Simulation summary

We ran RPBE on rescaled r2SCAN geometries on an unsupported Ø 0.83 nm nanowire with [100] axial orientation, made of Nb3Al (Pm-3n) (wire stoichiometry Al4Nb12, 16 atoms in the 1D unit cell, temperature 300 K, axial current flow) (remark: not checked against measurements; very sensitive to the Fermi level) and found that its ballistic conductance is 2.05 G₀, its Sharvin conductance per unit cross section GSh/A is 0.290 ×10¹⁵ S/m², its area-normalized ballistic conductance relative to bulk is 0.301, its σ/σ_bulk in the constant relaxation time approximation with τ = τ_bulk is 0.216 and its max(Gup, G_down)/G_total in the ballistic limit is 53 %.
We ran DFT (LDA) on wurtzite ZnS with Mg on 33.3% of the cation sites (stress-free, one quasi-random Zn32Mg16S48 cell, uniform polarization reversal through the layered hexagonal structure) and found that its Ps = ΔP/2 along the c axis is 62.7 μC/cm².
When the reaction Al(CH2CHCH2)Cl* → Al(CH2CHCH2)* + Cl* on Al-terminated NiAl(100) is calculated with RPBE//rev-vdW-DF2 (remark: this method puts whole depositions too far uphill), the ΔEr (each adsorbed species calculated separately) is 0.03 eV.
We ran r2SCAN + T-matrix and Boltzmann transport on a substitutional S atom in Si (charge state 0, defect concentration 1×10²⁰ cm⁻³, T = 300 K, within the RTA) (remark: this method missed its lab check; rough, as its electronic state depends on the k-points; sensitive to a small gap between the defect's levels) and found that its 50% accumulation frequency of the lattice thermal conductivity is 1.5 THz and its phonon mean free path at 50% cumulative thermal conductivity is 730 nm.
When the reaction O-GeMe3* + H → O-GeMe2* + CH4 (ligand's removal by a hydrogen atom; following O-H* + GeMe4 → O-GeMe3* + CH4; the grafted Ge is bonded to one O of the surface) on (101) face of α-cristobalite (SiO2) bearing 4.9 single silanols (≡Si–OH) per square nanometre (lateral cell size 1.63 nm²) is calculated with HSE06-D3(BJ)//r2SCAN+rVV10 (remark: not checked against measurements), the activation energy Ea measured from the adsorbed state is 0.67 eV, the TS energy relative to isolated reactants is 0.67 eV, the back-reaction barrier from the surface-bound products is 1.94 eV and the overall activation energy (maximum energy increase from any state to any later state, including desorption) is 0.67 eV.
When a Cl atom (bonded to 3 Cu of the surface) of the adsorbed product of the step BCl3 → BCl2* + Cl* on clean (111) surface of copper (at a coverage of 1.14/nm²) is calculated with RPBE ΔSCF on r2SCAN+rVV10 geometries (remark: not checked against measurements; the product may have lower forms), the ΔBE(Cl 2p3/2) vs. Cl bonded to B in BCl3(g) (adsorbate-free surface work function Φ added) is -3.75 eV.
When Si3H8 on PF3-covered, Si-terminated Mo3Si(110) (PF3 coverage 3.7 nm⁻²) (lateral cell area: 1.35 nm²) is calculated with RPBE//rev-vdW-DF2 (remark: the same calculation in rev-vdW-DF2 missed its lab check on clean surfaces; the layer rearranges into a higher form than its reference, and a lower one may exist), the binding energy to the surface (negative if bound) is 0.55 eV.
We ran PBEsol on HSE06 geometries on a defect pair of a P-for-Si substitution and antisite C on the Si sublattice in 4H-SiC (P6_3mc) (4H host, spin-1/2 pair with charge 0 on two quasi-cubic silicon sites, roughly C1 symmetry) (remark: this charge is never the stable one) and found that its integrated spin density summed over all C sites is 0.69 electrons, its integrated spin density summed over all P sites is 0.01 electrons and its integrated spin density summed over all Si sites is 0.31 electrons.
When a Ti-for-Si substitution in sinoite (Si2N2O) (total magnetic moment 2 μB for q = -2 and 1 μB for q = -3, metastable configuration at q = -2) is calculated with DFT-r2SCAN (remark: one charge is never the lowest (negative U)), the ΔQ in the one-dimensional configuration coordinate diagram (-2/-3) is 1.60 amu^½ Å and the maximum ionic displacement between the -2 and -3 charge states is 0.23 angstrom.
When B on Al's site next to Ga on Al's site in wurtzite AlN (P63mc) (charge +1, spin 1/2, about C1 symmetry, nucleus: Al with 4 N at 1.86 to 1.88 Å, 1.88 Å from the atom with the most spin, the higher in isotropic coupling's size of 2 such) is calculated with DD-PBE0 on HSE06 geometries (remark: the isotropic part lacks core polarization), the a_iso(²⁷Al) is -28.1 MHz and the ²⁷Al anisotropic hyperfine constant b (A∥ = a + 2b) is 1.23 MHz.
When an O atom (bonded to 2 In, 1 Ga and 1 Zn; 3.62 Å from the defect) at an O vacancy (charge +2; the missing O was bonded to 2 In, 1 Ga and 1 Zn; nearest metals Zn at 2.3 Å, Ga at 2.3 Å, In at 2.4 Å, In at 2.4 Å and Zn at 3.7 Å) in a-InGaZnO4 obtained at a quenching rate of 3 K ps⁻¹ is calculated with HSE06 on r2SCAN geometries (remark: such values missed their lab check; a learned potential made the glass; the sign means little, as η is near 1), the NQCC C_Q for ¹⁷O is 1.65 MHz.
When a defect pair of a W-for-Hf substitution and a La-for-Hf substitution in monoclinic HfO2 (charge 0, spin 1/2, about C1 symmetry, nucleus: O with 1 W at 2.08 Å and 3 Hf at 2.18 to 2.29 Å, 2.08 Å from the atom with the most spin) is calculated with DFT-HSE06, the ¹⁷O isotropic hyperfine coupling constant is 0.43 MHz, the A_dip(¹⁷O) (A∥ = A_iso + 2A_dip) is -4.33 MHz, the ¹⁷O quadrupole coupling constant is -2.38 MHz, the asymmetry of the EFG tensor is 0.49, the atomic spin population (Voronoi partitioning) is 0.031 electrons and the site-projected net spin of p character (PAW sphere) is 0.008 electrons.
We ran binary-encounter-Bethe (BEB) theory on G0W0 levels//ωB97X-D3(BJ) on gaseous GaH3(C2H4) (name: (ethylene)trihydridogallium) (remark: not checked against measurements) and found that its Maxwellian EII rate coefficient at kT_e = 2 eV is 2.4e-16 m³/s, its Maxwellian EII rate coefficient at kT_e = 3 eV is 2.1e-15 m³/s, its Maxwellian EII rate coefficient at kT_e = 5 eV is 1.4e-14 m³/s and its Maxwellian EII rate coefficient at kT_e = 10 eV is 7.1e-14 m³/s.
We ran DD-PBE0 on HSE06 geometries on Ge on In's site next to Zn on In's site in bixbyite In2O3 (Ia-3) (charge +1, spin 1/2, on the In site with 6 O at a mean 2.18 Å and the In site with 6 O at a mean 2.19 Å, about C1 symmetry, nucleus: In with 6 O at 2.16 to 2.26 Å, 2.26 Å from the atom with the most spin) (remark: a lower, rearranged state exists) and found that its quadrupolar coupling constant CQ of ¹¹⁵In is 162 MHz and its atomic spin population (Voronoi partitioning) is -0.005 electrons.
When the 48 Zn atoms in amorphous indium gallium zinc oxide with an atomic ratio of In:Ga:Zn = 1:1:4 (quenched structure 5, no defects) is calculated with DFT-r2SCAN (remark: such values missed their lab check; a learned potential made the glass), the absolute zinc-67 quadrupolar coupling C_Q averaged over all zinc atoms is 22.3 MHz, the ⟨abs(C_Q)⟩ of ⁶⁷Zn over the 39 sites with 4 Zn–O bonds each is 21.5 MHz and the ⟨abs(C_Q)⟩ of ⁶⁷Zn over the 8 sites with 5 Zn–O bonds each is 21.6 MHz.
We ran r2SCAN+rVV10 on the band of the antisymmetric deformation of CH3 bonded to two Si (mixed with the antisymmetric deformation of CH3 bonded to N; the higher in wavenumber of 2 such; one mode per cell) at the reacting site after the step SiMe3(NMe2) → SiMe3* + NMe2* on β-Si3N4(0001) with no adsorbed species (A_cell = 1.5 nm²) (remark: not checked against measurements; the product may have lower forms) and found that its IR intensity per cell with the field normal to the surface is 0.0 km/mol.